Computed values

When an antiparallel bilayer of GaSe-type AlSe on SnS2 with its upper layer shifted 1/6 of the cell's long diagonal from AbC CbbC stacking (stacking letters from the bottom up, uppercase anions and lowercase cations, common strained lattice, AbC AccA at a shift of 1/3) is calculated with r²SCAN+rVV10 (remark: not checked against measurements), the energy relative to AbC AccA stacking is 43.06 meV per unit cell, the interlayer distance between facing atomic planes is 3.580 Å and the ΔV (top vacuum − bottom vacuum) is 43.4 mV. When OH adsorbed on hydroxylated α-quartz SiO₂(101̄0) (7.6 vicinal SiOH nm⁻²) (molecular adsorbate, areal density 0.76 nm⁻²) is calculated with ωB97M-V//r²SCAN+rVV10 (remark: the same calculation in r2SCAN+rVV10 missed its lab check), the adsorption energy (negative if bound) is -0.34 eV. When the reaction C2H2(g) → C2H2* (addition to dangling bonds; one C atom bonds to each site) at the two atoms of one dimer (bare Ge and bare Ge) on otherwise Cl-covered Ge(001)-2×1 (2.56 nm² cell) is calculated with HSE06-D3(BJ)//r²SCAN+rVV10 (remark: not checked against measurements), the E_ads of the unreacted molecule (negative = bound) is -0.92 eV and the ΔE_rxn from the separated reactants to the product is -2.29 eV. When an O atom (bonded to 1 Ga and 3 Zn; 2.90 Å from the defect) at interstitial H (charge -1; as H on metal; nearest metals Zn at 1.7 Å, Zn at 1.8 Å, Zn at 2.8 Å, Zn at 3.3 Å and Zn at 3.4 Å) in amorphous gallium zinc oxide with an atomic Ga:Zn ratio of 1:5 is calculated with r²SCAN (remark: such values missed their lab check; a learned potential made the glass; usually not the lowest form at this charge), the oxygen-17 quadrupolar coupling C_Q is -2.66 MHz and the asymmetry parameter η of the electric field gradient tensor is 0.73.